When B vacancy in CaGe(BO3)2 (R-3) is calculated with r²SCAN with HSE06 band edges, the unpaired electrons (charge +2) is 1, the unpaired electrons (charge +1) is 0.00, the unpaired electrons (charge -1) is 2, the unpaired electrons (charge -2) is 1 and the unpaired electrons (charge -3) is 0.00. We ran r²SCAN+rVV10 with HSE06 band edges on an actinium self-interstitial in hexagonal AcCl3 (P63/m, hexagonal) and found that its unpaired electrons (charge +3) is 0.00, its unpaired electrons (charge +2) is 1, its unpaired electrons (charge +1) is 2, its unpaired electrons (charge 0) is 1 and its unpaired electrons (charge -1) is 0.00. When a germanium substitutional on boron in cristobalite-type BPO4 is calculated with r²SCAN with HSE06 band edges (remark: further charges may be stable), the unpaired electrons (charge +1) is 0.00, the unpaired electrons (charge 0) is 1 and the unpaired electrons (charge -1) is 0.00. We ran r²SCAN with HSE06 band edges on an iridium vacancy in monoclinic IrSb2 (P21/c, monoclinic) and found that its unpaired electrons (charge +1) is 0.00, its unpaired electrons (charge 0) is 1 and its unpaired electrons (charge -1) is 2. When a strontium vacancy in tetragonal Sr2InTaO6 (I4/m, tetragonal) is calculated with r²SCAN with HSE06 band edges (remark: The perfect crystal gains by a distortion that a defect or a carrier set off in another calculation, so it is probably unstable at 0 K, and these numbers are for the undistorted form), the unpaired electrons (charge +4) is 0.00, the unpaired electrons (charge +3) is 1, the unpaired electrons (charge +2) is 0.00, the unpaired electrons (charge -1) is 1 and the unpaired electrons (charge -2) is 0.00. We ran r²SCAN+rVV10 with HSE06 band edges on a tellurium vacancy in wurtzite MgTe (remark: further charges may be stable) and found that its unpaired electrons (charge +2) is 0.00, its unpaired electrons (charge 0) is 0.00 and its unpaired electrons (charge -1) is 1. We ran r²SCAN+rVV10 with HSE06 band edges on Cr on Sc's site in BaCuScTe2Se (Cmcm) and found that its unpaired electrons (charge 0) is 3 and its unpaired electrons (charge -1) is 4. We ran r²SCAN+rVV10 with HSE06 band edges on an aluminum substitutional on zinc in hexagonal La3ZnGaSe7 (P63, hexagonal) and found that its unpaired electrons (charge +1) is 0.00, its unpaired electrons (charge 0) is 1 and its unpaired electrons (charge -1) is 0.00.